Computed values

r²SCAN on r²SCAN+rVV10 geometries predicts that a surface Ru atom (bonded to H and 12 Ru; 2.1 Å below the adsorbate-free surface's top heavy atom; one of 3 alike) beside adsorbed atomic Cl on Ru(0001) with 1 ML of H in fcc sites (coverage = 0.99/nm2) has a ground-state q_Bader(Ru) of 0.06 e and a final-state partial charge on Ru from Bader analysis, including the charge of the core hole of -0.25 e.